Computed values

1. underdense amorphous InGaZnO4 of density 4.75 g/cm³, Zn atom (bonded to 4 O; 3.59 Å from the defect) at an O vacancy holding one H (charge -1; as H on metal; the missing O was bonded to 2 In and 1 Zn; nearest metals In at 2.1 Å, In at 2.1 Å, Zn at 2.2 Å, Zn at 2.7 Å and Zn at 3.6 Å): r2SCAN (remark: not checked against measurements; a learned potential made the glass; metals trap two of the electrons, and in HSE06 such forms are almost never as stable as charge +1; without the cell's charged background, about 0.2 eV higher per unit of positive charge; with the core hole its sign may differ) initial-state Zn 1s binding-energy shift (relative to its element's mean in the defect-free film) -0.17 eV, initial-state Zn 1s binding-energy shift (relative to the same atom without the defect) -0.25 eV